With r2SCAN+U, we obtain for the (311) surface of KCuNiF6 (F-43m) (remark: may be polar) an E$_{surf}$ of 0.8 J m⁻².
With a photovoltaic cell's simulation (drift-diffusion, with HSE06's gap and AMSET on r2SCAN's bands), we obtain for rhombohedral GePbS$_{8}$Sn$_{6}$ (No. 146) (light: lamp, lifetime: 1, gap: HSE06, bands: semilocal) a PCE under the lamp of 9 %, an open-circuit voltage (V$_{OC}$) under the lamp of 0.33 V, a short-circuit current per unit incident power under lamp illumination of 443 mA/W and a FF under lamp light of 62 %.